First-principles data

BeSnP2 in I-42d by HSE -> calculated lowest direct bandgap 1.74 eV, calculated E_gap with SO coupling 1.60 eV, D_calc 4.00 g/cm³, energy relative to competing phases 14 meV per atom
monoclinic Ca2N3V in C2/c by HSE -> calculated lowest direct bandgap 2.82 eV
orthorhombic CsHgNdTe3 in Cmcm by HSE (remark: 4f levels left out) -> calculated lowest direct bandgap 1.70 eV, calculated E_gap with SO coupling 1.48 eV
tetragonal AgAl5S8 in P-4 by HSE -> calculated lowest direct bandgap 3.05 eV
TlLaF4 in P4/mmm by HSE -> calculated lowest direct bandgap 5.44 eV, D_calc 6.19 g/cm³, energy relative to competing phases 11 meV per atom
orthorhombic AlBa3O5 in Pnma by HSE -> calculated lowest direct bandgap 1.87 eV
orthorhombic ordered Mg0.75Hg0.25O in Pmn2_1 by HSE -> calculated lowest direct bandgap 2.68 eV
wolframite-type MnMoO4 in P2/c by HSE -> calculated lowest direct bandgap 2.36 eV